formula, space group, system, theory, remark, result
corundum (aluminium oxide), -, pair made of O-site N and O-site N, r2SCAN, -, transition level above valence band (+2/+1) 1.32 eV; transition level above valence band (+1/0) 1.52 eV; transition level above valence band (0/-1) 2.59 eV; transition level above valence band (-1/-2) 3.07 eV
(101)-oriented CaAl₄ surface, No. 139, "top layer a half-occupied layer of Ca, then Al", r2SCAN, -, work function 3.2 eV
HgP2, Pna21, "(010) surface, ending in P over Hg, from the bulk band edges", r2SCAN, -, ionization energy 5.2 eV
ZB gallium(III) arsenide, -, pair made of As-site Si and Ga-site B, r2SCAN, B_Ga–Si_As(-1) can rearrange into a lower defect, "lowest energy found relative to the nearest pair (charge -1, 4.7 Å apart) 0.28 eV"